DFT results

Task: estimate the r2SCAN molecular dynamics result for the recoil ejection of TiO from the surface of TiN(100) with each replaced N exchanged for 2 O, 11.2 per nm², starting from the bare surface (kick along the outward normal to the group TiO as a whole with ligands that it shared with its neighbours, which has 4 Ti-O and 2 O-Ti bonds to the surface and whose Ti lies 0.44 Å below the highest atom, 0.71 nm² cell at 0 K, one trajectory after a recoil of 11.08 eV).
Answer: local moment μ(TiO) (within atomic spheres, t = 111.62 fs) 1.10 Bohr magnetons, local moment μ(TiO) (within atomic spheres, t = 148.1 fs) 1.15 Bohr magnetons and local moment μ(TiO) (within atomic spheres, t = 190.21 fs) 1.17 Bohr magnetons